reaction CoCl2(NH3)(g) + e⁻ → CoCl2⁻(g) + NH3⁺(g) + e⁻ / B2GP-PLYP-D3(BJ)//ωB97X-D3(BJ) (remark: not checked against measurements; spin-contaminated) / thermochemical onset at 0 K 8.45 eV
gas-phase dissociative ionization e⁻ + CuH(hfac) → Cu(hfac) + H⁺ + 2 e⁻, hfac: hexafluoroacetylacetonato / PBE0-D3(BJ)//ωB97X-D3(BJ) (remark: not checked against measurements) / thermochemical onset at 0 K 15.42 eV
gas-phase dissociative ionization e⁻ + Mo(EtCp)(CO) → Mo(EtCp) + CO⁺ + 2 e⁻ / ωB97M-V//ωB97X-D3(BJ) (remark: not checked against measurements) / thermochemical onset at 0 K 16.38 eV
gas-phase dissociative electron attachment e⁻ + NHiPr → NiPr⁻ + H, parent molecule: isopropylaminyl radical / ωB97M-V//ωB97X-D3(BJ) (remark: not checked against measurements) / thermochemical onset at 0 K 3.37 eV
O⁺ fragment ion production via e⁻ + SnOCl2 → SnCl2 + O⁺ + 2e⁻ in the gas phase / PBE0-D3(BJ)//ωB97X-D3(BJ) (remark: not checked against measurements) / thermochemical onset at 0 K 16.00 eV
gas-phase negative ion formation via e⁻ + H2NCH2CH2NH2 → NH2CH2CH2NH + H⁻, parent molecule: ethylenediamine / B2GP-PLYP-D3(BJ)//ωB97X-D3(BJ) (remark: not checked against measurements) / thermochemical onset at 0 K 3.61 eV
electron-induced dipolar dissociation of gaseous CrO2F into F⁻ and CrO2⁺ / B2GP-PLYP-D3(BJ)//ωB97X-D3(BJ) (remark: not checked against measurements; the double hybrid and the other functionals disagree; spin-contaminated) / thermochemical onset at 0 K 8.66 eV
dissociative attachment process e + In(O)H → H + InO⁻ in the gas phase / ωB97M-V//ωB97X-D3(BJ) (remark: not checked against measurements) / thermochemical onset at 0 K 0.27 eV
gas-phase ion-pair formation e⁻ + PtCp(OH) → PtCp⁺ + OH⁻ + e⁻ / PBE0-D3(BJ)//ωB97X-D3(BJ) (remark: not checked against measurements; a ground state's spin is unsure) / thermochemical onset at 0 K 9.24 eV
gas-phase ion-pair formation e⁻ + SnHMe3 → SnMe3⁺ + H⁻ + e⁻ / B2GP-PLYP-D3(BJ)//ωB97X-D3(BJ) (remark: not checked against measurements) / thermochemical onset at 0 K 8.94 eV
gas-phase dissociative ionization e⁻ + allyl → CH2=C=CH2⁺ + H + 2 e⁻, parent molecule: allyl radical / B2GP-PLYP-D3(BJ)//ωB97X-D3(BJ) (remark: not checked against measurements) / thermochemical onset at 0 K 11.88 eV
the gas-phase ion-pair formation e⁻ + GaH3(OH2) → GaH2(OH2)⁺ + H⁻ + e⁻ / r2SCAN-D4//ωB97X-D3(BJ) (remark: not checked against measurements) / thermochemical onset at 0 K 8.63 eV
dissociative ionization of gas-phase CF3CH=CHF by electron impact to give F⁺ + CHFCHCF2 + 2e⁻, parent molecule: (E)-1,3,3,3-tetrafluoropropene / B2GP-PLYP-D3(BJ)//ωB97X-D3(BJ) (remark: this method's mean absolute error is over its lab check's limit) / thermochemical onset at 0 K 22.29 eV
gas-phase dissociative electron attachment e⁻ + AsMe2Ph → AsMe2⁻ + Ph / r2SCAN-D4//ωB97X-D3(BJ) (remark: not checked against measurements) / thermochemical onset at 0 K 2.38 eV
gas-phase ion-pair formation e⁻ + BH(OMe)2 → B(OMe)2⁺ + H⁻ + e⁻ / r2SCAN-D4//ωB97X-D3(BJ) (remark: not checked against measurements) / thermochemical onset at 0 K 9.84 eV
gas-phase electron-impact dissociative ionization e + GeHF2Cl → GeF2Cl⁺ + H + 2e / ωB97M-V//ωB97X-D3(BJ) (remark: not checked against measurements) / thermochemical onset at 0 K 12.87 eV